Q: What does HSE06 give for orthorhombic Al2FeY [No. 63] (remark: doubtful: the run may have ended in a false, metastable or unconverged electronic or spin state)?
A: The lowest optical phonon at the zone centre (negative if imaginary) is -282.4 cm⁻¹.

Task: estimate the r²SCAN result for hexagonal CrN [No. 186] (in the unit cell of MoN) (remark: doubtful).
Answer: lowest optical phonon at the zone centre (negative if imaginary) 88.04 cm⁻¹

Q: What does HSE03 give for Ag2HfP2 [P-3m1]?
A: The lowest optical phonon at the zone centre (negative if imaginary) is 65.24 cm⁻¹.

Q: What does PBEsol give for rhombohedral Ga2AuLa [No. 166] (biaxially strained by +1.5% in the (0001) plane)?
A: The lowest optical phonon at the zone centre (negative if imaginary) is 73.49 cm⁻¹.

Task: estimate the SevenNet-l3i5 (machine-learned potential) result for orthorhombic Au2Pd3Ti [No. 65].
Answer: lowest optical phonon at the zone centre (negative if imaginary) -89.67 cm⁻¹

Task: estimate the PBEsol result for BaTiN2 [I-42d].
Answer: lowest optical phonon at the zone centre (negative if imaginary) 83.77 cm⁻¹, mean electronic relative permittivity 7.812 and long-wavelength refractive index (mean over directions) 2.795

Q: What does r²SCAN give for Ga4Te3Se3 [P1]?
A: The lowest optical phonon at the zone centre (negative if imaginary) is 46.09 cm⁻¹, the mean electronic relative permittivity is 7.921 and the long-wavelength refractive index (mean over directions) is 2.814.

Q: What does r²SCAN give for orthorhombic Zn4S3Se [No. 31]?
A: The lowest optical phonon at the zone centre (negative if imaginary) is 63.29 cm⁻¹.

Q: What does PBEsol give for Li3TeH [Pm-3m]?
A: The lowest optical phonon at the zone centre (negative if imaginary) is 192.5 cm⁻¹, the mean electronic relative permittivity is 6.518, the long-wavelength refractive index (mean over directions) is 2.553 and the birefringence (extraordinary less ordinary index) is 0.000.

Task: estimate the r²SCAN result for Ba3In4O9 [R3].
Answer: lowest optical phonon at the zone centre (negative if imaginary) 40.85 cm⁻¹, mean electronic relative permittivity 4.301, long-wavelength refractive index (mean over directions) 2.074 and birefringence (extraordinary less ordinary index) 0.042

Task: estimate the PBEsol result for rhombohedral Sn3Ge2SiN8 [No. 160] (P = 3 GPa).
Answer: lowest optical phonon at the zone centre (negative if imaginary) 90.43 cm⁻¹, mean lattice thermal conductivity at 300 K 22.80 W/(m K), lattice thermal conductivity across the c axis at 300 K 21.62 W/(m K), lattice thermal conductivity along the c axis at 300 K 25.15 W/(m K) and mean lattice thermal conductivity at 300 K with a single isotope of each element 23.73 W/(m K)

Q: What does PBEsol give for tetragonal AlSr2O3H [No. 107] (biaxially strained by -3% in the (110) plane)?
A: The lowest optical phonon at the zone centre (negative if imaginary) is 128.8 cm⁻¹, the mean electronic relative permittivity is 3.933 and the long-wavelength refractive index (mean over directions) is 1.983.

Task: estimate the PBEsol result for ZrIn2Zn [I4/mmm].
Answer: lowest optical phonon at the zone centre (negative if imaginary) 70.93 cm⁻¹, resistivity from phonons at 300 K (in the basal plane) 29.71 μΩ cm, resistivity from phonons at 300 K (along c) 27.40 μΩ cm, electron-phonon coupling constant λ 0.508 and electrons' mean free path at 300 K 4.358 nm

Task: estimate the SevenNet-l3i5 (machine-learned potential) result for rhombohedral NiPtTi2Ge2 [No. 160].
Answer: lowest optical phonon at the zone centre (negative if imaginary) 88.78 cm⁻¹

Q: What does r²SCAN give for orthorhombic Au2BaP4 [No. 70] (biaxially strained by +1% in the (010) plane)?
A: The lowest optical phonon at the zone centre (negative if imaginary) is 18.06 cm⁻¹.

Task: estimate the HSE06 result for orthorhombic LiAgK2TeSe [No. 24].
Answer: lowest optical phonon at the zone centre (negative if imaginary) 48.07 cm⁻¹

Q: What does PBEsol give for Cd4Hg2Se4TeS [Cm]?
A: The lowest optical phonon at the zone centre (negative if imaginary) is 20.17 cm⁻¹.

Task: estimate the PBEsol result for tetragonal Al4Ir5Ge [No. 123] (-1% [110] uniaxial strain).
Answer: lowest optical phonon at the zone centre (negative if imaginary) 36.51 cm⁻¹

Q: What does r²SCAN give for cubic AlSb (+1% [110] uniaxial strain)?
A: The lowest optical phonon at the zone centre (negative if imaginary) is 312.6 cm⁻¹, the mean lattice thermal conductivity at 300 K is 62.92 W/(m K) and the mean lattice thermal conductivity at 300 K with a single isotope of each element is 66.79 W/(m K).
Experiment gives AlSb (F-43m) a thermal conductivity of 60 W/(m K) (298 K, undoped).

Task: estimate the r²SCAN result for monoclinic CdCa4SrSe6 [No. 12].
Answer: lowest optical phonon at the zone centre (negative if imaginary) 54.23 cm⁻¹, mean electronic relative permittivity 5.505 and long-wavelength refractive index (mean over directions) 2.346

Task: estimate the HSE06 result for tetragonal Al3Ru2 [No. 139] (+2.25% shear, axes [100] and [001]).
Answer: lowest optical phonon at the zone centre (negative if imaginary) 148.2 cm⁻¹

Q: What does PET-OMat-S (machine-learned potential) give for CaMgIn [P4/nmm] (at 4 GPa)?
A: The lowest optical phonon at the zone centre (negative if imaginary) is 75.42 cm⁻¹.

Task: estimate the rVV10 result for monoclinic H4SnP2F2 [No. 12].
Answer: lowest optical phonon at the zone centre (negative if imaginary) 38.45 cm⁻¹

Task: estimate the PET-MAD-S 1.6 (machine-learned potential) result for tetragonal Ca3Sr2Ba [No. 123].
Answer: lowest optical phonon at the zone centre (negative if imaginary) 50.12 cm⁻¹